Calculated properties

Formula, Symmetry, Case, Functional, Remark, Result
GeSiC, I-4m2, "P substituting for Si, 1 in 10", LDA, -, density of states within about 0.4 eV of the Fermi level 0.130 states/eV per atom
Ag3BrI2, "Imm2, No. 44", -, PBEsol, -, bulk modulus 35 GPa
CaMgGe, "P4/nmm, No. 129", "substitutional Sb on the Ge site (Sb_Ge), site fraction 1/8", TM, doubtful: it includes the strain energy of another functional's geometry, substitution energy -0.21 eV
RbCl2, I4/mmm, -, HSE06, -, computed smallest direct gap 4.250 eV
AlSiS3, "P-31m, No. 162", -, rev-vdW-DF2, -, elastic constant C33 36.71 GPa; elastic constant C44 5.34 GPa; highest zone-centre vibration of the computed cell 599.6 cm⁻¹; Poisson's ratio (Hill average) 0.266
MgZn3S2Se2, "Pm, No. 6", -, GW (G0W0@r2SCAN), -, computed band gap 3.26 eV
FeNi6Ge, "P4/mmm, No. 123", "neutral Ge vacancy defect (Vac_Ge), supercell size: 32 atoms, reference: pure elements", PBEsol, -, defect formation energy 2.85 eV
Sc6Sb2P, "P-62m, No. 189", "neutral Sb vacancy defect (Vac_Sb), supercell of 27 atoms", vdW-DF3-opt1, "doubtful: the average over energy may be far from the value at the Fermi level itself, and can even change the other way", density of states within about 0.4 eV of the Fermi level 1.236 states/eV per atom
YSc2Pd4In, "R-3m, No. 166", "neutral Y-on-In antisite defect (Y_In), supercell size: 32 atoms, reference: pure elements", PET-OMat-S (machine-learned potential), -, defect formation energy -0.10 eV
La8Te11S, "C2, No. 5", -, HSE06, -, density 5.216 g/cm³; mean distance to the nearest neighbour 3.128 Å; lattice constant a 12.69 Å; lattice constant b 9.324 Å; lattice constant c 15.09 Å; β of the conventional cell 114.7 °
Rh3Al4, "C2/m, No. 12", -, LDA, -, density of states within about 0.4 eV of the Fermi level 0.428 states/eV per atom
SiO2, "P6322, No. 182", "substitutional Re on the Si site (Re_Si), site fraction 1/12", SCAN+rVV10, doubtful: it includes the strain energy of another functional's geometry, substitution energy 8.91 eV
Co6ZrSi4, "P-6m2, No. 187", "neutral Si vacancy defect (Vac_Si) (9-fold site), supercell of 33 atoms", LDA, -, density of states within about 0.4 eV of the Fermi level 0.895 states/eV per atom
LaPtPdIn (11-20), "R3m, No. 160", 6.9-Å-thick slab, r2SCAN+SOC, -, surface energy 1.11 J/m2
PbCO2Cl, C2/m, "I substituting for Cl, 1 in 8", r2SCAN+rVV10, -, computed widest gap near the Fermi level 3.358 eV; computed gap between filled and empty levels 3.358 eV
Ti3Ir, Immm, "neutral Ti-on-Ir antisite, 36-atom cell", r2SCAN+SOC, -, density of states within about 0.4 eV of the Fermi level 1.051 states/eV per atom